Simulation summary

non-crystalline La$_{2}$Hf$_{2}$O$_{7}$, reaction La-O + NH3 → La-NH2 + H-O of one molecule with one La-O bond, site: one bond selected for low TS energy, length: 2.43 Å, attacked La neighbours: 5 O, leaving O neighbours: 1 Hf + 2 La, angles to the bond at O: 118°, 129° by r²SCAN on r²SCAN+rVV10 geometries (remark: barely checked against measurements; a learned potential made the glass; other bonds change too; probably about 0.2 eV too low, to judge by coupled cluster on molecules; the search is unsure in glasses with a metal; the attacked bond doesn't fully break) => E(TS) − E(free molecule) − E(empty glass) 0.49 eV, activation energy E$_{a}$ from the lowest-energy pre-reaction state at the bond 0.26 eV
non-crystalline Si$_{4}$O$_{5}$N$_{2}$, reaction Si-O + HBr → Si-Br + H-O of one molecule with one Si-O bond, single typical site: bond length 1.64 Å, Si under attack with 3 O and 1 N neighbors, departing O with 2 Si neighbors and a bond angle of 117° by PBE0-D3(BJ) on r²SCAN+rVV10 geometries (remark: barely checked against measurements; a learned potential made the glass; probably about 0.2 eV too low, to judge by coupled cluster on molecules) => E(TS) − E(free molecule) − E(empty glass) 2.24 eV, activation energy E$_{a}$ from the lowest-energy pre-reaction state at the bond 0.97 eV